crystal & symmetry & theory & modulus of rigidity (Hill average) [GPa] & Hill-averaged Young's modulus [GPa] & elastic stiffness coefficient c11 [GPa] & elastic stiffness coefficient c12 [GPa] & elastic stiffness coefficient c13 [GPa] & elastic stiffness coefficient c33 [GPa] \\
\hline
LiCdPSe4 & I-4 & MACE-MPA-0 (machine-learned potential) & 7.34 & 19.55 & 28.94 & 11.06 & 17.21 & 26.77 \\
Ta4FeRh & P4/mcc & SevenNet-0 (machine-learned potential) & 37.67 & 107.2 & 273.0 & 213.6 & 202.5 & 296.7 \\